Calculated properties

Within r2SCAN + a Boltzmann size-effect model, L12 Ir3Ti ((111) top surface, current in that plane and perpendicular to [10-1], single crystal with fully diffuse surfaces) (remark: not checked against measurements; its bulk resistivity comes from a calculation that missed its lab check) is found to have a square-wire resistivity at 295 K (5 nm wide) of 28.5 μΩ cm, a square-wire resistivity at 295 K (10 nm wide) of 20.5 μΩ cm and a square-wire resistivity at 295 K (20 nm wide) of 16.4 μΩ cm. Within r2SCAN+rVV10, polar orthorhombic (Pca21) ZrO2 with Y on 6.25% of the cation sites and compensating vacancies on 1.56% of the O sites, with the dopants filling adjacent cation planes in turn, normal to the polar phase's b axis (stress-free, Zr30Y2O63 cell, uniform polarization reversal with oxygen crossing the cation planes, through Pbcm) (remark: not checked against measurements) is found to have a switching barrier of 133.1 meV per formula unit, an energy of the reversed state relative to the start, with the dopants left in place of -0.1 meV per formula unit and a spontaneous polarization (half the charge switched along c) of 66.4 μC/cm².